DFT results

[DFT (r2SCAN)] (11-20)-oriented CdHg2ZnS4 surface [P3m1], 6.1 Å film: electron affinity χ = 4.25 eV
[DFT (LDA)] ScNiAl4 [P21/m], (110) surface, 11.4 Å film: E_vac − EF = 4.23 eV
[DFT (PBEsol)] (100)-oriented Cd2Zn3S5 surface [C2], 4.4 Å film: ionization potential = 6.24 eV
[DFT (r2SCAN)] URuB4 [Cmmm], neutral boron vacancy defect (site 3 of 3), 24-atom cell: average DOS within approximately ±0.4 eV of the Fermi level = 0.831 states/eV per atom
[r²SCAN+SOC] TaTiV3W [R3m] (remark: doubtful: it includes the strain energy of another functional's geometry): ΔE_mix vs. R-3m Ta2V3W and R-3m Ti2V3W = 1.689 meV/atom
[DFT (r2SCAN)] AgCd2AlS4 [I-42m]: electron band mass = 0.20 m_0
[DFT (r2SCAN)] PtPd3In4 [R3], cobalt incorporated on the palladium sublattice, 1 in 12: spin polarization around the Fermi energy = -9.69 %, net μ_spin per cell = 1.823 Bohr magnetons, largest on-site spin moment = 1.802 Bohr magnetons
[MACE-MPA-0 (machine-learned potential)] (110)-oriented AuCu2Zn surface [Pmm2], 10.8 Å film: specific surface energy = 0.84 J/m2
[DFT (PBEsol)] (110)-oriented TiPt2Cu surface [P4/mmm], 11.4 Å film: specific surface energy = 1.61 J/m2
[DFT (r2SCAN)] In5GaAs2Sb4 [Cm]: ΔHf = -0.27 eV per atom
[hybrid DFT (HSE06)] Zn6S5Te [C2]: computed largest spacing between adjacent energy levels near the Fermi level = 2.767 eV, computed energy gap between occupied and unoccupied states = 2.767 eV
[DSH] Zn8SSe4Te3 [Pm]: computed largest spacing between adjacent energy levels near the Fermi level = 1.931 eV, computed energy gap between occupied and unoccupied states = 1.931 eV
[hybrid DFT (HSE06)] zinc-blende HgSe (remark: doubtful: it includes the strain energy of another functional's geometry): ΔHf = -0.30 eV per atom; vs measured: formation enthalpy = -59 kJ/mol (cubic)
[DFT (r2SCAN)] CoGa4Al [I4/mcm], lead incorporated on the aluminum sublattice, 1 in 4: ΔE_sub = 1.61 eV
[optB88-vdW] MgPd4Sb [C2/m], neutral antimony antisite on the palladium site (next to 3 Mg, 7 Pd and 2 Sb), 36-atom cell: average DOS within approximately ±0.4 eV of the Fermi level = 0.380 states/eV per atom
[DFT (LDA)] (001)-oriented ZnSe surface [Pmmn], 8.0 Å film (remark: doubtful: it includes the strain energy of another functional's geometry): specific surface energy = 1.23 J/m2; vs measured: ZnSe (F-43m): surface energy = 0.6 J/m² ((110) face, fracture energy, fracture experiments)